crystal	system	functional	remark	result
amorphous indium-gallium oxide (1:1 In:Ga)	In atom (bonded to 7 O at 2.12 to 2.56 Å), defect-free, quenched sample 1	r2SCAN with semicore states	such values missed their lab check, which had only other elements; a learned potential made the glass	indium-115 quadrupolar coupling C_Q 104 MHz
amorphous In-Ga-Zn oxide (In:Ga:Zn = 10:1:1)	In atom (bonded to 5 O; 3.65 Å from the defect) at an O vacancy holding one H (charge -1; as H on metal; the missing O was bonded to 3 In; nearest metals In at 2.1 Å, In at 2.1 Å, In at 3.1 Å, In at 3.6 Å and Ga at 3.7 Å)	LAK on r2SCAN geometries	such values missed their lab check, which had only other elements; a learned potential made the glass; it may ionize in a larger cell; metals trap two of the electrons, and in HSE06 such forms are almost never as stable as charge +1; includes a lasting rearrangement of the glass	indium-115 quadrupolar coupling C_Q -251 MHz
amorphous InGaZnO_x (In/Ga/Zn molar ratio 3/1/1)	In atom (bonded to 6 O at 2.11 to 2.33 Å), defect-free, quenched sample 4	r2SCAN with semicore states	such values missed their lab check, which had only other elements; a learned potential made the glass	indium-115 quadrupolar coupling C_Q -195 MHz
amorphous InGaZnO_x (In/Ga/Zn molar ratio 1/1/2)	In atom (bonded to 5 O; 2.77 Å from the defect) at interstitial H (charge +1; as a hydroxyl; nearest metals Zn at 2.6 Å, In at 2.6 Å, In at 2.8 Å, Zn at 2.8 Å and Ga at 3.0 Å)	HSE06 on r2SCAN geometries	such values missed their lab check, which had only other elements; a learned potential made the glass	indium-115 quadrupolar coupling C_Q 145 MHz
amorphous InGaZnO_x (In/Ga/Zn molar ratio 2/1/1)	In atom (bonded to 5 O; to 6 O without the defect; 3.68 Å from the defect) at an O vacancy holding two H (charge +2; as one H on metal and a hydroxyl; the missing O was bonded to 1 In, 1 Ga and 1 Zn; nearest metals Ga at 1.8 Å, Zn at 2.1 Å, In at 2.1 Å, Ga at 3.0 Å and Zn at 3.6 Å)	r2SCAN meta-GGA	such values missed their lab check, which had only other elements; a learned potential made the glass; includes a lasting rearrangement of the glass	indium-115 quadrupolar coupling C_Q -221 MHz; quadrupolar asymmetry 0.70
melt-quenched amorphous InGaZnO4 (quench rate 3 K/ps)	In atom (bonded to 6 O at 2.08 to 2.32 Å), defect-free, quenched sample 2	r2SCAN with semicore states	such values missed their lab check, which had only other elements; a learned potential made the glass	indium-115 quadrupolar coupling C_Q 187 MHz
amorphous InGaZnO_x (In/Ga/Zn molar ratio 1/2/1)	In atom (bonded to 5 O; to 6 O without the defect; 3.83 Å from the defect) at interstitial H (charge -1; as a hydroxyl; nearest metals Ga at 2.3 Å, In at 2.5 Å, Ga at 2.6 Å, In at 2.8 Å and Ga at 2.9 Å)	LAK on r2SCAN geometries	such values missed their lab check, which had only other elements; a learned potential made the glass; it may ionize in a larger cell; metals trap two of the electrons, and in HSE06 such forms are almost never as stable as charge +1; includes a lasting rearrangement of the glass	indium-115 quadrupolar coupling C_Q 179 MHz
amorphous InGaZnO_x (In/Ga/Zn molar ratio 3/2/1)	In atom (bonded to 6 O; 3.83 Å from the defect) at an O vacancy holding one H (charge +1; as H on metal; the missing O was bonded to 2 In and 2 Ga; nearest metals In at 2.0 Å, Ga at 2.3 Å, In at 2.3 Å, Ga at 2.4 Å and In at 2.9 Å)	HSE06 on r2SCAN geometries	such values missed their lab check, which had only other elements; a learned potential made the glass; the sign means little, as η is near 1	indium-115 quadrupolar coupling C_Q 352 MHz
amorphous InGaZnO_x (In/Ga/Zn molar ratio 3/1/2)	In atom (bonded to 6 O; to 5 O without the defect; 2.71 Å from the defect) at interstitial H (charge +1; as a hydroxyl; nearest metals In at 2.6 Å, In at 2.6 Å, In at 2.7 Å, In at 3.1 Å and In at 3.3 Å)	LAK on r2SCAN geometries	such values missed their lab check, which had only other elements; a learned potential made the glass	indium-115 quadrupolar coupling C_Q 142 MHz
amorphous indium-zinc oxide (5:1 In:Zn)	In atom (bonded to 5 O at 2.05 to 2.23 Å) (the lower in coupling of 2 such), defect-free, quenched sample 2	r2SCAN meta-GGA	such values missed their lab check, which had only other elements; a learned potential made the glass	indium-115 quadrupolar coupling C_Q 179 MHz; quadrupolar asymmetry 0.74
amorphous In-Ga-Zn oxide (In:Ga:Zn = 4:2:3)	In atom (bonded to 6 O; 2.50 Å from the defect) at interstitial H (charge -1; as a hydroxyl; nearest metals Zn at 2.5 Å, In at 2.5 Å, In at 2.5 Å, In at 2.7 Å and Zn at 2.9 Å)	r2SCAN meta-GGA	such values missed their lab check, which had only other elements; a learned potential made the glass; it may ionize in a larger cell; metals trap two of the electrons, and in HSE06 such forms are almost never as stable as charge +1	indium-115 quadrupolar coupling C_Q -228 MHz; quadrupolar asymmetry 0.59
amorphous In-Zn oxide (In:Zn = 1:3)	In atom (bonded to 5 O; 2.07 Å from the defect) at an O vacancy (charge +2; the missing O was bonded to 1 In and 3 Zn; nearest metals In at 2.1 Å, Zn at 2.3 Å, Zn at 2.7 Å, Zn at 3.1 Å and Zn at 3.2 Å)	r2SCAN meta-GGA	such values missed their lab check, which had only other elements; a learned potential made the glass; the sign means little, as η is near 1	indium-115 quadrupolar coupling C_Q -139 MHz; quadrupolar asymmetry 0.96
am-In2O3	In atom (bonded to 5 O at 2.09 to 2.26 Å), defect-free, quenched sample 4	HSE06 on r2SCAN geometries	such values missed their lab check, which had only other elements; a learned potential made the glass	indium-115 quadrupolar coupling C_Q 159 MHz
amorphous InGaZnO_x (In/Ga/Zn molar ratio 5/1/6)	In atom (bonded to 4 O and 1 H; to 4 O without the defect; 2.03 Å from the defect) at interstitial H (charge -1; as H on metal; nearest metals Zn at 1.7 Å, In at 2.0 Å, In at 2.6 Å, Zn at 3.0 Å and Ga at 3.1 Å)	r2SCAN meta-GGA	such values missed their lab check, which had only other elements; a learned potential made the glass; usually not the lowest form at this charge	indium-115 quadrupolar coupling C_Q -393 MHz; quadrupolar asymmetry 0.44
amorphous In-Ga-Zn oxide (In:Ga:Zn = 4:1:1)	In atom (bonded to 6 O; 3.78 Å from the defect) (the lower in coupling of 2 such) at an O vacancy holding two H (charge +2; as one H on metal and a hydroxyl; the missing O was bonded to 2 In, 1 Ga and 1 Zn; nearest metals In at 1.6 Å, Ga at 2.4 Å, In at 2.5 Å, Zn at 2.8 Å and In at 3.7 Å)	LAK on r2SCAN geometries	such values missed their lab check, which had only other elements; a learned potential made the glass	indium-115 quadrupolar coupling C_Q -125 MHz
amorphous In-Ga-Zn oxide (In:Ga:Zn = 2:2:1)	In atom (bonded to 6 O; 2.81 Å from the defect) at interstitial H (charge +1; as a hydroxyl; nearest metals Ga at 2.5 Å, Zn at 2.6 Å, In at 2.8 Å, In at 2.8 Å and In at 3.0 Å)	LAK on r2SCAN geometries	such values missed their lab check, which had only other elements; a learned potential made the glass	indium-115 quadrupolar coupling C_Q -268 MHz